The (101) surface of Ba3GeO5 (I4/mcm) (ending in half a plane of O over O and Ba, from the bulk band edges) was studied in HSE06, where its ionization potential equals 5.0 eV.
Within r²SCAN with HSE06 band edges, N on S's site in Sr2Bi2O2S3 (C2/m) (site 4i at 0.37 0 0.29) is found to have a unpaired electrons (charge 0) of 1 and a unpaired electrons (charge -1) of 0.00.
The (010) surface plane of molybdenum platinum silicide (MoPt2Si3) (Pmc21) (outermost layer Pt, subsurface Si) was studied in r²SCAN, where its surface energy equals 2.0 J/m2.
Within r²SCAN+rVV10, a random alloy of ZnIn2Se2Te2 (I-4) is found to have a volume of 30 Å³/atom.
Within r²SCAN, trirutile-type Bi2MgO6 is found to have a volume of 13 Å³/atom.
Oxygen-site fluorine in cotunnite HfO2 (Pnma) (Wyckoff site 4c, atomic coordinates 0.48, 0.25, 0.84) was studied in HSE06, where its transition level above valence band (+1/0) equals 4.96 eV and its transition level below conduction band (+1/0) equals 0.02 eV.
the Mg1 O6 P2(110) surface (C2/c) (outermost layer O, subsurface P, from the bulk band edges) was studied in HSE06, where its ionization potential equals 11.5 eV.
Within r²SCAN, the (10-10) surface plane of gadolinium copper germanide (GdCuGe) (P63/mmc) (outermost layer a half layer of Gd, subsurface CuGe) is found to have a tensile surface stress averaged over directions of 0.3 N/m.
Phosphorus-site arsenic in Ge1 P2 (Pbam) (lattice site 4h, frac. coords 0.11 0.61 0.5, in the growth limit where the defect forms most readily) was studied in r²SCAN+rVV10 with HSE06 band edges, where its formation energy with Fermi level in mid gap equals -0.10 eV.
Within HSE06, the vacancy–hydrogen complex (V_O–H_i) in bixbyite Y2O3 (remark: the atom fills the vacancy) is found to have a transition level above valence band (+3/+1) of 1.95 eV, a transition level below conduction band (+3/+1) of 3.71 eV, a transition level above valence band (+1/-1) of 4.87 eV and a transition level below conduction band (+1/-1) of 0.78 eV.
Within r²SCAN with HSE06 band edges, silicon-site phosphorus in sillimanite (Al2SiO5) (Pnma) (at the chemical potential limit most favorable to the defect) is found to have a formation energy with Fermi level at valence band top (charge +1) of -3.19 eV, a formation energy with Fermi level at valence band top (charge 0) of 2.17 eV and a formation energy with Fermi level at valence band top (charge -1) of 7.90 eV.
Se vacancy in kesterite Cu2ZnSnSe4 (I-4) (in the growth that favours it most) was studied in r²SCAN with HSE06 band edges (remark: further charges may be stable), where its formation energy with Fermi level at valence band top (charge 0) equals 1.38 eV.
Within r²SCAN, the intermetallic CaLaZn3(010) surface (Cmcm) (outermost layer Ca, subsurface Zn) is found to have an outer atoms move out from slab middle (Ca) of -0.02 Å.
Within r²SCAN+rVV10 with HSE06 band edges, oxygen-site fluorine in C4H4BrN2NaO3 (C2/c) (Wyckoff position 8f (0.15, 0.36, 0.86)) is found to have a zero phonon line (electron capture at charge 0) of 2.45 eV and a relaxation energy (electron capture at charge 0) of 2.67 eV.
The (11-20) surface plane of sodium platinum carbide (Na2PtC2) (P-3m1) (outermost layer Na2PtC2, subsurface Na2PtC2) was studied in r²SCAN, where its surface energy equals 0.5 J/m2.
the intermetallic NdNi2In(100) surface (Pmma) (outermost layer NdNiIn, subsurface Ni and, on the other side, outermost layer Ni, subsurface NdNiIn) was studied in r²SCAN, where its mean surface energy equals 1.39 J/m² and its mean tensile surface stress averaged over directions equals 1.0 N/m.
Within r²SCAN, the (011) surface of Sr(N3)2 (Fddd) (ending in N over N, N and Sr) is found to have a filled surface states above valence top of 0.17 eV and a tensile surface stress averaged over directions of 0.4 N/m.
Within PBE0, the boron vacancy in c-BN (remark: v_B(-3) may not be converged) is found to have a transition level above valence band (-2/-3) of 3.88 eV.
Within r²SCAN+rVV10, the S4 Sb1 Tl3(001) surface (P-1) (outermost layer Tl, subsurface S) is found to have a computed gap at face of 1.55 eV.
N migration by the interstitial mechanism in WS2 (bulk 2H, charge -1) was studied in RPA+ on HSE06's orbitals (remark: The program warned of gap_may_close; this method missed its lab check), where its migration barrier (within the (0 0 1) plane) equals 2.91 eV.
Within r²SCAN+rVV10, the (101) surface plane of strontium bromide (SrBr2) (Pnma) (outermost layer a half layer of Br, subsurface Sr, from the bulk band edges) is found to have an electron affinity of 2.7 eV.
Within DD-RSH-CAM, antimony-site tellurium in Rb1 S2 Sb1 (P-1) (atomic position 2i: 0.28, 0.99, 0.59) is found to have a transition level above valence band (+1/-1) of 1.77 eV and a transition level below conduction band (+1/-1) of 1.50 eV.
Within r²SCAN, the boron–oxygen complex (B_Si–O_i) in beta-Si3N4 (remark: B_Si–O_i(0) can rearrange into a lower defect; B_Si–O_i can rearrange into a lower defect) is found to have a binding energy (positive if they attract) (B_Si(0) + O_i(0) → B_Si–O_i(0)) of 0.90 eV.
Within HSE06, the Ba3 Cl3 F6 In1(11-20) surface (P63/m) (outermost layer Cl, subsurface BaCl and BaF2, from the bulk band edges) is found to have an ionization potential of 7.5 eV.
Al3 Ca3 O14 Sb1 Si2 (P321) was studied in r²SCAN, where its nearest neighbours (Si–O) equals 1.60 Å, its nearest neighbours (Al–O) equals 1.76 Å, its nearest neighbours (Sb–O) equals 1.97 Å and its nearest neighbours (Ca–O) equals 2.38 Å.
vanadium selenide (V7Se12) (C2/m) was studied in r²SCAN+rVV10, where its exfoliation energy equals 24.7 meV/Å², its exfoliation energy equals 39 meV/atom, its exfoliation energy from a better stacking equals 25.5 meV/Å², its layer states at Fermi level equals 0.35 per eV per atom and its layer work function equals 5.72 eV.
the ilmenite CoTiO3(10-11) surface (outermost layer O, subsurface Co) was studied in r²SCAN+U, where its surface energy equals 1.4 J/m2.
The (110) surface of A15 V3Ir (Pm-3n) (ending in V over V and Ir) was studied in r²SCAN, where its work function equals 4.1 eV.
Within r²SCAN, a dilute P solute in nickel boride (Ni3B) (Pnma) (remark: it replaces B; with a chemical potential of -0.97 eV for the replaced atom) is found to have a heat of solution from its element of -1.45 eV.
Within r²SCAN+U, the (10-12) surface plane of magnesium zinc manganese fluoride (MgZnMnF6) (P-31c) (outermost layer 2 F, subsurface 2 F and MgZn) is found to have a filled surface states above valence top of 0.29 eV and a tensile surface stress averaged over directions of 0.8 N/m.
Within r²SCAN+rVV10, the (100) surface of Ge4SiS6 (Cc) (ending in GeS over S, from the bulk band edges) is found to have an electron affinity of 3.9 eV.
Aluminum-site silicon in aluminum vanadium oxide (AlVO4) (C2/m) was studied in r²SCAN with HSE06 band edges (remark: further charges may be stable), where its unpaired electrons (charge +1) equals 0.00 and its unpaired electrons (charge 0) equals 1.